{"formula": "amorphous phase of InGaZnO4 (270 K/ps quench)", "case": "O atom (bonded to 4 In at 2.15 to 2.21 Å), pristine structure from quench run 8", "xc": "LAK on r2SCAN geometries", "remark": "such values missed their lab check; a learned potential made the glass", "¹⁷O quadrupolar coupling constant C_Q [MHz]": -1.61}